1. Ge, pair made of a substitutional C atom and a substitutional N atom (C_Ge–N_Ge), total magnetization (μB): 0 for q = -1, 1 for q = -2, metastable minimum for q = -1: HISS (remark: it has rearranged away from the named sites; one charge is never the lowest (negative U); such barriers missed their lab check, and real ones can be far lower) classical capture barrier from the configuration-coordinate curves (electron capture at charge -1) 0.27 eV, Marcus capture barrier (electron capture at charge -1) 0.29 eV, Marcus capture barrier (hole capture at charge -2) 0.39 eV
2. Si, pair made of a substitutional Pt atom and a substitutional S atom (Pt_Si–S_Si), total magnetization (μB): 1 for q = -1, 0 for q = -2, metastable minimum for q = -1: DD-r2SCAN (remark: it has rearranged away from the named sites; one charge is never the lowest (negative U); such barriers missed their lab check, and real ones can be far lower) classical capture barrier from the configuration-coordinate curves (electron capture at charge -1) 0.48 eV
3. AlN, pair made of Si replacing Al and a missing Al atom (Si_Al–v_Al), total magnetization (μB): 2 for q = 0, 1 for q = -1: r²SCAN (remark: from an extrapolated curve; such barriers missed their lab check, and real ones can be far lower) classical capture barrier from the configuration-coordinate curves (hole capture at charge -1) 0.56 eV
4. bixbyite In2O3 in Ia-3, #206, pair made of Mo replacing In and a missing In atom (Mo_In–v_In), In sites with 6 O ligands, mean bond length 2.19 Å, and 6 O ligands, mean bond length 2.19 Å, net spin moment 0 μB when the charge is +2 and 1 μB when it is +1, metastable geometry at charge +1: HSE (remark: one charge is never the lowest (negative U); such barriers missed their lab check, and real ones can be far lower) classical capture barrier from the configuration-coordinate curves (electron capture at charge +2) 0.07 eV
5. α-quartz O2Si, pair made of Ge replacing Si and the Na interstitial (Ge_Si–Na_i), total magnetization (μB): 1 for q = 0, 0 for q = -1, metastable minimum for q = -1: HISS (remark: one charge is never the lowest (negative U); such barriers missed their lab check, and real ones can be far lower) classical capture barrier from the configuration-coordinate curves (electron capture at charge 0) 0.08 eV, Marcus capture barrier (electron capture at charge 0) 0.07 eV, Marcus capture barrier (hole capture at charge -1) 2.31 eV
6. GaInO4Zn in P2/m, #10, pair made of Al replacing Zn and a missing Zn atom (Al_Zn–v_Zn), cation-ordered cell, M = 1 μB at charge +2, M = 0 μB at charge +1: DD-r2SCAN (remark: one charge is never the lowest (negative U); such barriers missed their lab check, and real ones can be far lower) classical capture barrier from the configuration-coordinate curves (electron capture at charge +2) 0.11 eV, Marcus capture barrier (electron capture at charge +2) 0.14 eV, Marcus capture barrier (hole capture at charge +1) 0.00 eV
7. monoclinic O2Zr, Cu replacing Zr (Cu_Zr), total magnetization (μB): 0 for q = -1, 1 for q = -2: HISS (remark: the spin is unsure; the host also self-traps holes; such barriers missed their lab check, and real ones can be far lower) classical capture barrier from the configuration-coordinate curves (hole capture at charge -2) 0.04 eV, Marcus capture barrier (hole capture at charge -2) 0.03 eV
8. monoclinic HfO2 in P21/c, interstitial W, net spin 0 μB at charge +4 and 1 μB at charge +3: r²SCAN (remark: the spin is unsure; a lower electronic state was found; from an extrapolated curve; such barriers missed their lab check, and real ones can be far lower) classical capture barrier from the configuration-coordinate curves (electron capture at charge +4) 1.32 eV
9. GaN, pair made of Fe replacing Ga and a missing N atom (Fe_Ga–v_N), total magnetization (μB): 4 for q = +2, 5 for q = +1: r²SCAN (remark: such barriers missed their lab check, and real ones can be far lower) classical capture barrier from the configuration-coordinate curves (electron capture at charge +2) 0.51 eV, classical capture barrier from the configuration-coordinate curves (hole capture at charge +1) 0.13 eV
10. cubic diamond (C), pair made of a substitutional B atom and the H interstitial (B_C–H_i), total magnetization (μB): 1 for q = -1, 0 for q = -2: HISS (remark: the pair isn't bound at some charges; such barriers missed their lab check, and real ones can be far lower) classical capture barrier from the configuration-coordinate curves (electron capture at charge -1) 0.08 eV, Marcus capture barrier (electron capture at charge -1) 0.09 eV
11. 4H-CSi, pair made of a missing Si atom and the O interstitial (v_Si–O_i), k-type Si site, M = 1 μB (q = -1), M = 0 μB (q = -2), metastable structure at q = -1: r²SCAN (remark: the same atoms are lower as another defect; such barriers missed their lab check, and real ones can be far lower) classical capture barrier from the configuration-coordinate curves (electron capture at charge -1) 0.00 eV, Marcus capture barrier (electron capture at charge -1) 0.00 eV
12. β-N4Si3 in P63/m, #176, pair made of Hf replacing Si and Mg replacing Si (Hf_Si–Mg_Si), total magnetization (μB): 0 for q = 0, 1 for q = -1: HSE (remark: one vibration describes it poorly; such barriers missed their lab check, and real ones can be far lower) classical capture barrier from the configuration-coordinate curves (hole capture at charge -1) 0.34 eV
13. α-Al2O3, pair made of C replacing O and the H interstitial (C_O–H_i), total magnetization (μB): 0 for q = +1, 1 for q = 0: DD-r2SCAN (remark: a lower electronic state was found; one vibration describes it poorly; from an extrapolated curve; such barriers missed their lab check, and real ones can be far lower) classical capture barrier from the configuration-coordinate curves (electron capture at charge +1) 0.23 eV
14. HfO4Zr in Pc, #7, N interstitial (N_i), total magnetization (μB): 0 for q = +3, 1 for q = +2, metastable minimum for q = +2: r²SCAN (remark: the carrier changes its orbital on the way; one vibration describes it poorly; from an extrapolated curve; such barriers missed their lab check, and real ones can be far lower) classical capture barrier from the configuration-coordinate curves (electron capture at charge +3) 0.02 eV
15. cubic O3Y2 in Ia-3, #206, F replacing O (F_O), total magnetization (μB): 0 for q = +1, 1 for q = 0: HSE (remark: from an extrapolated curve; such barriers missed their lab check, and real ones can be far lower) classical capture barrier from the configuration-coordinate curves (electron capture at charge +1) 0.10 eV, Marcus capture barrier (electron capture at charge +1) 0.11 eV
16. OZn, Os replacing Zn (Os_Zn), total magnetization (μB): 2 for q = +2, 3 for q = +1, metastable minimum for q = +2: HISS (remark: a lower electronic state was found; the spin is unsure; from an extrapolated curve; such barriers missed their lab check, and real ones can be far lower) classical capture barrier from the configuration-coordinate curves (electron capture at charge +2) 0.03 eV, Marcus capture barrier (electron capture at charge +2) 0.03 eV, Marcus capture barrier (hole capture at charge +1) 0.23 eV
17. rhombohedral AlLaO3 in R-3c, #167, N replacing O (N_O), total magnetization (μB): 1 for q = +4, 0 for q = +3: DD-r2SCAN (remark: it has rearranged away from the named sites; from an extrapolated curve; such barriers missed their lab check, and real ones can be far lower) classical capture barrier from the configuration-coordinate curves (electron capture at charge +4) 2.47 eV
18. AsGa, pair made of Zn replacing Ga and a missing Ga atom (Zn_Ga–v_Ga), total magnetization (μB): 0 for q = -2, 1 for q = -3: HISS (remark: the same atoms are lower as another defect; the spin is unsure; a lower electronic state was found; the pair isn't bound at some charges; one vibration describes it poorly; such barriers missed their lab check, and real ones can be far lower) classical capture barrier from the configuration-coordinate curves (electron capture at charge -2) 0.01 eV
19. β-Ga2O3, Mo replacing Ga (Mo_Ga), Ga site type: 6 × O at mean 2.00 Å, spin polarization 0 μB at q = +3 and 1 μB at q = +2, metastable minimum used for q = +3: r²SCAN (remark: the host also self-traps holes; such barriers missed their lab check, and real ones can be far lower) classical capture barrier from the configuration-coordinate curves (hole capture at charge +2) 0.05 eV, Marcus capture barrier (hole capture at charge +2) 0.05 eV
20. 2H-WS2 in P63/mmc, C on S's site, net spin 0 μB at charge 0 and 1 μB at charge -1: HSE (remark: from an extrapolated curve; such barriers missed their lab check, and real ones can be far lower) classical capture barrier from the configuration-coordinate curves (electron capture at charge 0) 0.79 eV, classical capture barrier from the configuration-coordinate curves (hole capture at charge -1) 0.84 eV
21. rutile O2Sn, Os replacing Sn (Os_Sn), total magnetization (μB): 3 for q = +1, 2 for q = 0: DD-r2SCAN (remark: such barriers missed their lab check, and real ones can be far lower) classical capture barrier from the configuration-coordinate curves (electron capture at charge +1) 0.11 eV, Marcus capture barrier (electron capture at charge +1) 0.11 eV, classical capture barrier from the configuration-coordinate curves (hole capture at charge 0) 1.37 eV, Marcus capture barrier (hole capture at charge 0) 1.31 eV
22. zinc-blende GaP in F-43m, Ir on Ga's site, net spin 1 μB at charge +1 and 0 μB at charge 0: DD-r2SCAN (remark: the spin is unsure; a lower electronic state was found; from an extrapolated curve; such barriers missed their lab check, and real ones can be far lower) classical capture barrier from the configuration-coordinate curves (hole capture at charge 0) 0.29 eV
23. AlAs, missing As atom (v_As), total magnetization (μB): 1 for q = 0, 0 for q = -1: r²SCAN (remark: one charge is never the lowest (negative U); from an extrapolated curve; such barriers missed their lab check, and real ones can be far lower) classical capture barrier from the configuration-coordinate curves (electron capture at charge 0) 0.01 eV, classical capture barrier from the configuration-coordinate curves (hole capture at charge -1) 0.40 eV
24. zinc-blende SZn in F-43m, #216, Ag replacing Zn (Ag_Zn), total magnetization (μB): 1 for q = 0, 0 for q = -1: HSE (remark: from an extrapolated curve; such barriers missed their lab check, and real ones can be far lower) classical capture barrier from the configuration-coordinate curves (hole capture at charge -1) 0.19 eV
25. Si2N2O in Cmc21, Fe on Si's site, net spin 3 μB at charge +1 and 4 μB at charge 0: HSE (remark: the spin is unsure; such barriers missed their lab check, and real ones can be far lower) classical capture barrier from the configuration-coordinate curves (hole capture at charge 0) 0.08 eV